W2MoSe2Te4 (P3m1, No. 156) | PBEsol+DMFT | max. long-lived d moment (PM state) 0.061 μB | largest equal-time local magnetic moment of any d shell 1.782 μB
Hf3PtS4Te4 (P2/m, No. 10) | r2SCAN+D3(BJ) | DOS near E_F (about ±0.4 eV) 0.259 states/eV per atom